Calculated properties

Q: What does r²SCAN give for ordered Mg0.25Zn0.75 in R-3m?
A: The interband imaginary permittivity ε″ at 3 eV is 12 and the interband imaginary permittivity ε″ at 5 eV is 2.1.

Q: What does r²SCAN give for Sr2BiF8 in Immm?
A: The interband imaginary permittivity ε″ at 0.5 eV is 0.00, the interband imaginary permittivity ε″ at 0.75 eV is 0.00, the interband imaginary permittivity ε″ at 1 eV is 0.00, the interband imaginary permittivity ε″ at 1.25 eV is 0.01, the interband imaginary permittivity ε″ at 1.5 eV is 1.2 and the interband imaginary permittivity ε″ at 2 eV is 0.89.

Task: estimate the r²SCAN result for BaAg4Al in P-6m2.
Answer: interband imaginary permittivity ε″ at 3 eV 6.5 and interband imaginary permittivity ε″ at 5 eV 4.3

Task: estimate the r²SCAN result for Ba2Ni3CuSi2 in P3m1.
Answer: interband imaginary permittivity ε″ at 3 eV 6.7 and interband imaginary permittivity ε″ at 5 eV 5.0

Task: estimate the r²SCAN result for KCu2Se2 in I4/mmm.
Answer: interband imaginary permittivity ε″ at 0.5 eV 14, interband imaginary permittivity ε″ at 0.75 eV 5.5, interband imaginary permittivity ε″ at 1 eV 2.0, interband imaginary permittivity ε″ at 1.25 eV 0.67, interband imaginary permittivity ε″ at 1.5 eV 0.31 and interband imaginary permittivity ε″ at 2 eV 1.1

Task: estimate the r²SCAN+rVV10 result for BaTe5 in Cmmm.
Answer: interband imaginary permittivity ε″ at 3 eV 6.7 and interband imaginary permittivity ε″ at 5 eV 5.2

Task: estimate the r²SCAN result for ScCd7 in Cmcm.
Answer: interband imaginary permittivity ε″ at 0.5 eV 97, interband imaginary permittivity ε″ at 0.75 eV 60, interband imaginary permittivity ε″ at 1 eV 42, interband imaginary permittivity ε″ at 1.25 eV 39, interband imaginary permittivity ε″ at 1.5 eV 38 and interband imaginary permittivity ε″ at 2 eV 26

Task: estimate the r²SCAN result for ScCu3Ge2 in C2/m.
Answer: interband imaginary permittivity ε″ at 3 eV 14 and interband imaginary permittivity ε″ at 5 eV 8.8

Q: What does r²SCAN give for HfTiInC in P-3m1?
A: The interband imaginary permittivity ε″ at 0.5 eV is 22, the interband imaginary permittivity ε″ at 0.75 eV is 29, the interband imaginary permittivity ε″ at 1 eV is 26, the interband imaginary permittivity ε″ at 1.25 eV is 18, the interband imaginary permittivity ε″ at 1.5 eV is 21 and the interband imaginary permittivity ε″ at 2 eV is 20.

Task: estimate the r²SCAN result for ErNiB4 in Pbam.
Answer: interband imaginary permittivity ε″ at 3 eV 10 and interband imaginary permittivity ε″ at 5 eV 8.8

Task: estimate the r²SCAN result for La2TaIr4Si3 in P-4m2.
Answer: interband imaginary permittivity ε″ at 0.5 eV 49, interband imaginary permittivity ε″ at 0.75 eV 33, interband imaginary permittivity ε″ at 1 eV 30, interband imaginary permittivity ε″ at 1.25 eV 20, interband imaginary permittivity ε″ at 1.5 eV 18 and interband imaginary permittivity ε″ at 2 eV 13

Task: estimate the r²SCAN result for Ta2NbW in P4/mmm.
Answer: interband imaginary permittivity ε″ at 3 eV 18 and interband imaginary permittivity ε″ at 5 eV 21

Task: estimate the r²SCAN result for ScZrNiCu in F-43m.
Answer: interband imaginary permittivity ε″ at 0.5 eV 87, interband imaginary permittivity ε″ at 0.75 eV 48, interband imaginary permittivity ε″ at 1 eV 23, interband imaginary permittivity ε″ at 1.25 eV 12, interband imaginary permittivity ε″ at 1.5 eV 9.9 and interband imaginary permittivity ε″ at 2 eV 9.6

Task: estimate the r²SCAN+rVV10 result for Sr3Rh in Cmcm.
Answer: interband imaginary permittivity ε″ at 0.5 eV 35, interband imaginary permittivity ε″ at 0.75 eV 32, interband imaginary permittivity ε″ at 1 eV 23, interband imaginary permittivity ε″ at 1.25 eV 17, interband imaginary permittivity ε″ at 1.5 eV 17 and interband imaginary permittivity ε″ at 2 eV 11

Q: What does r²SCAN give for La2MgNi3As4 in P-4m2?
A: The interband imaginary permittivity ε″ at 0.5 eV is 46, the interband imaginary permittivity ε″ at 0.75 eV is 25, the interband imaginary permittivity ε″ at 1 eV is 19, the interband imaginary permittivity ε″ at 1.25 eV is 15, the interband imaginary permittivity ε″ at 1.5 eV is 17 and the interband imaginary permittivity ε″ at 2 eV is 16.

Task: estimate the r²SCAN result for Mg2Pd5P in Pbam.
Answer: interband imaginary permittivity ε″ at 0.5 eV 45, interband imaginary permittivity ε″ at 0.75 eV 47, interband imaginary permittivity ε″ at 1 eV 40, interband imaginary permittivity ε″ at 1.25 eV 28, interband imaginary permittivity ε″ at 1.5 eV 27 and interband imaginary permittivity ε″ at 2 eV 21

Task: estimate the r²SCAN result for CaYIrGe2 in C2/m.
Answer: interband imaginary permittivity ε″ at 3 eV 13 and interband imaginary permittivity ε″ at 5 eV 8.6

Q: What does r²SCAN give for Sc5RuAu4 in P4/mmm?
A: The interband imaginary permittivity ε″ at 3 eV is 8.4 and the interband imaginary permittivity ε″ at 5 eV is 8.3.

Task: estimate the r²SCAN result for Pd2InS3 in P-3m1.
Answer: interband imaginary permittivity ε″ at 0.5 eV 71, interband imaginary permittivity ε″ at 0.75 eV 28, interband imaginary permittivity ε″ at 1 eV 23, interband imaginary permittivity ε″ at 1.25 eV 16, interband imaginary permittivity ε″ at 1.5 eV 10 and interband imaginary permittivity ε″ at 2 eV 12

Task: estimate the r²SCAN result for HfNiPtGa in F-43m.
Answer: interband imaginary permittivity ε″ at 3 eV 13 and interband imaginary permittivity ε″ at 5 eV 13

Task: estimate the r²SCAN+rVV10 result for SrCuBi in P63/mmc.
Answer: interband imaginary permittivity ε″ at 3 eV 9.1 and interband imaginary permittivity ε″ at 5 eV 6.1

Q: What does r²SCAN give for BaPdZn in P-6m2?
A: The interband imaginary permittivity ε″ at 3 eV is 7.8 and the interband imaginary permittivity ε″ at 5 eV is 2.0.

Q: What does r²SCAN give for Y4CuZn3 in P4/mmm?
A: The interband imaginary permittivity ε″ at 0.5 eV is 38, the interband imaginary permittivity ε″ at 0.75 eV is 23, the interband imaginary permittivity ε″ at 1 eV is 19, the interband imaginary permittivity ε″ at 1.25 eV is 17, the interband imaginary permittivity ε″ at 1.5 eV is 16 and the interband imaginary permittivity ε″ at 2 eV is 15.

Task: estimate the r²SCAN result for Ba2Ag3AuZn4 in P-4m2.
Answer: interband imaginary permittivity ε″ at 3 eV 4.9 and interband imaginary permittivity ε″ at 5 eV 4.1